We ran HSE06 on the Si vacancy complexed with B on the C site in 4H-silicon carbide [No. 186] (C_h–Si_k site pair, total magnetization 1 μ_B (q = -2) and 0 μ_B (q = -3)) (remark: the same atoms are lower as another defect; such values missed their lab check) and found that its emission width at 0 K (hole capture at charge -3) is 0.34 eV.
We ran HSE06 on r²SCAN+rVV10 geometries on the antipolar Pbca phase of Hf0.5Zr0.5O2 with La substituted on 12.5% of the cation sites and 3.12% of the O sites vacant for charge compensation (on a (111) polar-phase template at +2% epitaxial strain, in its own energetically favored orientation, one Hf14Zr14La4O62 quasirandom configuration) (remark: not checked against measurements) and found that its calculated band gap (counting any defect levels) is 5.34 eV.
When the reaction Ga-O + HBr → Ga-Br + H-O of one molecule with one Ga-O bond in a-InGaZnO4 (representative Ga–O bond of 1.89 Å, attacked Ga 5-coordinated by O, leaving O bonded to 2 Ga, 1 Zn and 1 In at 97°, 99° and 136° to the bond) is calculated with r²SCAN+rVV10 (remark: this method missed its lab check on reaction energies; a learned potential made the glass; other bonds change too; the search is unsure in glasses with a metal; the molecule falls apart with no barrier; the attacked bond doesn't fully break; includes a lasting rearrangement of the glass), the free energy of reaction (each gas at 1 bar, 25 °C) is 1.57 eV, the free energy of reaction (each gas at 1 bar, 400 °C) is 2.19 eV and the free energy of reaction (each gas at 1 bar, 900 °C) is 3.01 eV.
When a Si atom (bonded to 2 O at 1.60 to 1.62 Å, 1 H at 1.69 Å and 1 Si at 2.26 Å; bonded to the added H; 0.4 Å into the amorphous SiO2 from the interface) at interstitial H (charge +1; 0.3 Å into the Si from the interface) in a stack of Si(001) with an overlayer of SiO2 (model 2) is calculated with HSE06 (remark: one small model of the interface), the intrinsic-atomic-orbital (IAO) charge of Si (ground state) is 1.29 e.
When Zn2SnO4 (P4122) with 25% Mo substitution for Sn (3.1×10²¹ cm⁻³) (periodically repeated neutral dopants, lattice constants fixed at the undoped r2SCAN values, no SOC) is calculated with r²SCAN (remark: not checked against measurements), the mean energy of the majority-spin Mo d level in the conduction band (above the valence band edge) is 2.74 eV, the bottom of the majority-spin Mo d level in the conduction band (above the valence band edge) is 2.51 eV, the top of the majority-spin Mo d level in the conduction band (above the valence band edge) is 2.94 eV, the filling of the majority-spin Mo d level in the conduction band is 0.0 % and the share on Mo of the majority-spin Mo d level in the conduction band is 75 %.
We ran harmonic transition-state theory on RPBE//rev-vdW-DF2 on the dissociation of adsorbed (CH3)3CNH2 into adsorbed (CH3)3CNH and H on C6H6-precovered Mo(110) (1.7 C6H6 per nm²) (surface cell area 1.75 nm²) (remark: may be too fast, as any rise to the separated fragments isn't counted) and found that its log10 of the forward rate constant in s⁻¹ (200 °C) is 3.4, its log10 of the forward rate constant in s⁻¹ (300 °C) is 5.0 and its log10 of the forward rate constant in s⁻¹ (400 °C) is 6.2.
When the band of the O-H stretch of weakly hydrogen-bonded OH bonded to Hf and three Mg (the lower in wavenumber of 2 such; one mode per cell) at the reacting site after the step O-H* + Hf(NMe2)4 → O-Hf(NMe2)3* + HNMe2 on hydroxylated MgO(111), with 13.1 bridging OH per nm² (0.9 nm² cell) is calculated with r²SCAN+rVV10 (remark: the product may have lower forms), the mean length of the stretching bonds is 0.966 Å, the Cartesian force constant between the bond's two atoms (along the bond) is 47.4 eV/Å² and the hydrogen-bond length from H to O is 2.37 Å.
We ran PBE0-D3(BJ)/SMD//B3LYP-D4 on the oxidation of the Zn–Se bond in the ZnSe cluster model Zn(OH)(H2O)2-SeH by Br2 in aqueous solution (stepwise oxidative pathway, 1 M etchant, 3 added explicit waters) (remark: this method missed its lab check; includes the metal's uptake of water; the metal may hold too few waters) and found that its Gibbs energy of the reactant complex relative to the separated reactants (25 °C) is -5.5 kJ/mol, its Gibbs energy of the first transition state relative to the separated reactants (Se-Br forms, 25 °C) is 1.2 kJ/mol, its Gibbs energy of the intermediate relative to the separated reactants (with the bond whole and no new group other than water on the metal, 25 °C) is -76.4 kJ/mol and its Gibbs energy of the product complex relative to the separated reactants (25 °C) is -133.1 kJ/mol.
We ran r²SCAN on Zr on the Nb site in niobium diboride [No. 191] and found that its Bader charge of Zr is 1.66 e, its magnetic moment of Zr is 0 μB, its relaxation volume is 2.8 Å³, its shortest Zr-B distance is 2.46 Å and its shortest Zr-Nb distance is 3.11 Å.
We ran r²SCAN on Sn solutes at the symmetric Σ3 (111)[1-10] tilt boundary in bcc W (1.44 solutes per nm² of boundary) (remark: this method missed its lab check) and found that its segregation energy from its most stable site in bulk W (negative if bound) (most stable site) is -1.68 eV.
We ran optB88-vdW//rev-vdW-DF2 on CH3O(ads) on NiAl(100) with Al termination (remark: the same calculation in rev-vdW-DF2 missed its lab check) and found that its formation energy (against CH4(g), H2O(g) and H2(g)) is -0.98 eV.
When an AbC AbC-stacked parallel bilayer of ZnI2 with the CdI2 layer structure (stacking order: bottom → top, anions: uppercase) is calculated with LDA (remark: not checked against measurements), the calculated band gap is 1.74 eV.
We ran r²SCAN+rVV10 on Pt(MeCp)Me3 adsorbed on bare Si0.5Ge0.5(100), with buckled dimers (p(2×2)) (molecular adsorption, coverage 0.82 nm⁻²) (remark: partly dissociated, with a bond stretched by over 18%; one random arrangement of the alloy; at best metastable, as a reacted form is lower in r2SCAN+rVV10) and found that its net Bader charge on the adsorbate is -0.39 e.
When the third transition state in the aqueous cleavage of the Sn-O bond of Sn(OH)3-OSn(OH)3 (a cluster model of SnO2) by HF (6 further explicit waters, etchant at 1 mol/L, a path on which the metal first binds the new group; at this point: Sn-O breaks) is calculated with B3LYP-D4/C-PCM (remark: the vibrations don't confirm a saddle), the Sn-O distance (bond to the leaving group) is 3.367 Å and the magnitude of the imaginary frequency is 27 cm-1.
When N on the O site complexed with C on the O site in polar orthorhombic hafnium oxide [No. 29] (charge 0, spin 1/2, on the O site with 4 Hf at a mean 2.18 Å and the O site with 4 Hf at a mean 2.18 Å, about C1 symmetry, nucleus: Hf with 6 O at 2.02 to 2.25 Å and 1 N at 2.53 Å, 3.6 Å from the atom with the most spin) is calculated with HSE06 (remark: the electron may be partly the host's own; the isotropic part lacks core polarization), the principal ¹⁷⁷Hf hyperfine value (smallest in size) is 27.5 MHz, the principal ¹⁷⁷Hf hyperfine value (middle in size) is 27.9 MHz and the principal ¹⁷⁷Hf hyperfine value (largest in size) is 35.9 MHz.
When the band of the bend of SiH bonded to three Si (6 modes per cell) at the reacting site after the step Si-H* + Hf(OMe)4 → Si-Hf(OMe)3* + MeOH on Si(100)-(2×1) with the dangling bond of each dimer atom saturated by H (cell area 1.2 nm²) is calculated with r²SCAN+rVV10 (remark: the product may have lower forms), the harmonic wavenumber of the band's lowest mode is 610 cm-1 and the harmonic wavenumber of the band's highest mode is 637 cm-1.
When antipolar orthorhombic (Pbca) HfO2 with Nd on 6.25% of the cation sites and compensating vacancies on 1.56% of the O sites (clamped to the polar phase's (001) plane at 0% biaxial strain, in its own lowest orientation, one quasi-random Hf30Nd2O63 cell) is calculated with r²SCAN+rVV10, the mean Bader charge of Nd is 2.21 e, the mean Bader charge of Hf is 2.73 e and the mean Bader charge of O is -1.37 e.
We ran HSE06 on r²SCAN geometries on an O atom (bonded to 2 In and 2 Zn; to 1 In and 3 Zn without the defect; 3.72 Å from the defect) at interstitial H (charge +1; as a hydroxyl; nearest metals Zn at 2.3 Å, In at 2.7 Å, Zn at 2.8 Å, In at 2.9 Å and Zn at 3.0 Å) in amorphous In-Zn-O with In:Zn = 1:2 (remark: such values missed their lab check; a learned potential made the glass; includes a lasting rearrangement of the glass) and found that its quadrupole coupling C_Q of ¹⁷O is 4.18 MHz.
We ran r²SCAN+rVV10 on a monolayer of NbOI2-type NbOClI (Cl and I on alternate bridges, with the metals paired across Cl) (initialized with a polar distortion and relaxed) (remark: this method missed its lab check) and found that its polar displacement of the metals along the metal-oxygen chain axis is 0.106 Å.
We ran rev-vdW-DF2 on H2* on Si-terminated PtSi(011) (b < a < c) at a preadsorbed H coverage of 5.1 nm⁻² (surface cell area 1.58 nm²) (remark: this method missed its lab check on clean surfaces) and found that its adsorption energy (negative if bound) is -0.06 eV.
When gaseous ZnCpMe (name: (cyclopentadienyl)(methyl)zinc) is calculated with G0W0@ωB97X-D3(BJ)//ωB97X-D3(BJ) (remark: not checked against measurements), the binding energy of occupied level 8 (counted from the highest, with levels of like energy grouped) is 18.0 eV, the binding energy of occupied level 9 (counted from the highest, with levels of like energy grouped) is 21.5 eV, the binding energy of occupied level 10 (counted from the highest, with levels of like energy grouped) is 22.5 eV and the binding energy of occupied level 11 (counted from the highest, with levels of like energy grouped) is 27.0 eV.
When oxygen vacancy in amorphous indium–zinc oxide (In:Zn atomic ratio 1:5) (averaged across sites) is calculated with HISS (remark: a learned potential made the glass; not checked against measurements; some of its traps are shallow in r2SCAN, and may ionise in a larger cell), the transition level below conduction band (+2/0) is -0.15 eV and the transition level below conduction band (+2/0, after any downhill hop at each charge) is -0.22 eV.
We ran optB88-vdW on rev-vdW-DF2 geometries on an ordered monolayer of the alcohol C18H38O (R-OH → RO* + ½ H2, R = octadecyl) on adsorbate-free TiN(100) (surface density 3.2 molecules per nm², 2 in each cell) (remark: not checked against measurements) and found that its reaction energy per molecule (from the uncoated surface and the gas, negative if favourable) is -3.42 eV.
When cobalt aluminide [No. 221] (one-dimensional strain normal to (111), laterally clamped) is calculated with r²SCAN (remark: run without spin, though a magnetic state lies lower at the highest stress), the distance between the Co-Al neighbours that the load stretches most (at 15% tensile strain) is 2.808 Å, the distance between the Co-Al neighbours that the load stretches most (at 18% tensile strain) is 2.882 Å, the distance between the Co-Al neighbours that the load stretches most (at 21% tensile strain) is 2.955 Å, the distance between the Co-Al neighbours that the load stretches most (at 24% tensile strain) is 3.028 Å, the distance between the Co-Al neighbours that the load stretches most (at 27% tensile strain) is 3.101 Å and the distance between the Co-Al neighbours that the load stretches most (at 30% tensile strain) is 3.175 Å.
We ran PBE0-D3(BJ) on r²SCAN+rVV10 geometries on the reaction Si-H + HBr → Si-Br + H2 of one molecule with one Si-H bond in a-SiCN:H (21 at.% H, Si46N32C26H28) (lowest among the bonds of this kind examined) (remark: barely checked against measurements; the glass is a bond-switching model; this glass's gap and easiest reactions may be those of defects; probably about 0.2 eV too low, to judge by coupled cluster on molecules; the molecule may have easier ways to react) and found that its transition-state energy (relative to the free gas and the empty glass) is 0.09 eV.
When an O atom (in CO; bonded to C, and to 3 Ta of the surface) of reacted CO2 (split into CO (on Ta) and O (on Ta)) on adsorbate-free Ta(110) (coverage 0.81 × 10¹⁴ cm⁻²) is calculated with r²SCAN on r²SCAN+rVV10 geometries (remark: other products may be lower), the Bader charge of O (ground state) is -1.24 e, the Bader charge of O (with the core hole, counting its charge) is -0.80 e and the adsorbate's gain of Bader electrons with the core hole (which overstates the charge transfer) is 0.72.
When a C atom (bonded to 3 H and N; one of 2 alike) of intact adsorbed SiMe3(NMe2) on pristine In0.5Ga0.5As (110) facet (coverage 0.69 × 10¹⁴ cm⁻²) is calculated with PBEsol ΔSCF on r²SCAN+rVV10 geometries (remark: its lab check passed, but had no case like this; the alloy is an ordered stand-in), the core-level C 1s binding energy (from the vacuum level of the adsorbate-free surface, calibrated to one measured line) is 290.44 eV.
When an O atom (neighbours In at 2.05 Å (which has 5 O), In at 2.09 Å (6 O), In at 2.10 Å (4 O); 2.18 Å from the defect) at an O vacancy (charge +2; the missing O was bonded to 4 In; nearest metals In at 2.2 Å, In at 2.4 Å, In at 2.7 Å, In at 2.8 Å and In at 3.5 Å) in In-Ga-Zn oxide (amorphous, 10:1:1 metal atomic ratio) (1 eV broadening applied, energy calibrant: measured ZnO peak) is calculated with r²SCAN with half a core hole (remark: not checked against measurements; a learned potential made the glass), the peak cross-section of the O K-edge absorption (1st of 4 peaks) is 1.05 Mb, the peak cross-section of the O K-edge absorption (2nd of 4 peaks) is 0.75 Mb, the peak cross-section of the O K-edge absorption (3rd of 4 peaks) is 0.61 Mb and the peak cross-section of the O K-edge absorption (4th of 4 peaks) is 0.56 Mb.
We ran optB88-vdW//rev-vdW-DF2 on the reaction SiH3Cl* → SiH3* + Cl* on Si-terminated NiSi2(111) precovered with 5.2 CH2CHCH2 per nm² (1.15 nm² cell) (remark: not checked against measurements; the surface itself rearranges; the layer has a lower arrangement that the search missed; the search may have missed a lower arrangement of the layer) and found that its reaction energy (each species adsorbed separately) is -0.30 eV.
We ran rev-vdW-DF2//r²SCAN+rVV10 on the etch step (*O)SiF3 + HF(g) → *OH + SiF4(g) (HF breaking the last Si-O back bond; once the site has reacted with 3 HF) on α-quartz SiO2(0001), fully dehydroxylated, Si–O–Si bridged (1.44 nm² surface cell) (remark: r2SCAN+rVV10 missed its lab check on barriers) and found that its activation barrier (from the adsorbed state) is 0.88 eV, its transition-state energy (relative to the separated reactants) is 0.66 eV, its reverse barrier (from the adsorbed products) is 1.14 eV and its overall barrier (largest rise from any state to a later one, desorption included) is 0.88 eV.
When a Cl adatom on Re(0001) is calculated with transition-state theory on RPBE with r²SCAN+rVV10's prefactor (remark: the same calculation in r2SCAN+rVV10 missed its lab check on barriers), the rate per path of hopping in the easiest direction (25 °C) is 3e+09 s⁻¹, the rate per path of hopping in the easiest direction (100 °C) is 1.3e+10 s⁻¹, the rate per path of hopping in the easiest direction (250 °C) is 7.3e+10 s⁻¹ and the rate per path of hopping in the easiest direction (400 °C) is 1.9e+11 s⁻¹.
When the gas-phase reaction Mg(Me-amd)2 + H2O → Mg(OH)(Me-amd) + HMe-amd (Me-amd: N,N'-dimethylacetamidinato) is calculated with transition-state theory on r²SCAN-D4//PBE0-D3(BJ) (remark: not checked against measurements; the saddle lies below the separated products; the reactants first form a complex; the barrier from the reactants' complex may be much higher), the log10 of the rate per molecule in s⁻¹ under 100 Pa of the co-reactant (200 °C) is 4.3, the log10 of the rate per molecule in s⁻¹ under 100 Pa of the co-reactant (300 °C) is 5.3 and the log10 of the rate per molecule in s⁻¹ under 100 Pa of the co-reactant (400 °C) is 6.0.